the O-site Cl dopant in low-density a-InGaZnO4 (4.75 g/cc) (n-type limit (E_F at the CBM), references ½Cl2 and ½O2) was studied in DD-PBE0 (remark: a learned potential made the glass; not checked against measurements; some of its traps are shallow in r2SCAN, and may ionise in a larger cell), where its σ of the defect formation energy E^f over all sampled sites for q = -1 equals 0.51 eV.
Within DFT-r2SCAN, one H substituting for O in amorphous In-Ga-Zn oxide (In:Ga:Zn = 5:1:6) (n-type limit (E_F at the CBM), references ½O2 and ½H2) (remark: a learned potential made the glass; not checked against measurements; some of its traps are shallow in r2SCAN, and may ionise in a larger cell) is found to have a σ of the defect formation energy E^f over all sampled sites for q = -1 of 0.64 eV.